First-principles data

Fe6CoPt (P4/mmm) by revPBE -> magnetic moment 2.28 μ_B/atom